At the HSEsol level, hexagonal Zn3Pt2Sc (space group P6/mmm, #191) shows a N(E) within ~0.2 eV of E_F of 0.429 states/eV per atom.
At the GW (G0W0@PBE) level, NiAs-type NbS (space group P6_3/mmc, #194) (NiAs-type input structure) shows a N(E) within ~0.2 eV of E_F of 0.642 states/eV per atom and an average electron speed at the Fermi level of 5.807 10⁵ m/s.